Calculated properties

formula	symmetry	system	theory	remark	result
monoclinic P4TaTi3	C2	-	DFT (PBEsol)	-	DOS within ~0.4 eV of EF 0.812 states/eV per atom; formation energy referenced to the I41md phases of TiP and TaP 6.844 meV per atom
hexagonal Cu2Hf3PtZn3	P-62m	Cd_Zn defect, dopant: Cd, 16.7%	SG4	-	DOS within ~0.4 eV of EF 0.688 states/eV per atom
SrMgIrGe2	I-4m2	-	r2SCAN meta-GGA	-	DOS within ~0.4 eV of EF 0.526 states/eV per atom
tetragonal Cr2Ir9Ni	P4/mmm	-	r2SCAN+rVV10	doubtful	DOS within ~0.4 eV of EF 0.808 states/eV per atom; spin polarisation of the electronic states near the Fermi level 18.38 %; maximum site-projected spin moment 2.284 Bohr magnetons